First-principles data

At the r2SCAN+rVV10 level, SiCl₄ on unterminated Si(111)-(2×2) adatom/rest-atom surface (coverage 0.65 per nm², intact) (remark: at best metastable, as a reacted form is lower in r2SCAN+rVV10) shows a shortest non-bonded adsorbate Cl to surface Si distance of 3.78 Å and a largest Si-Cl bond length change upon adsorption of 0.004 Å.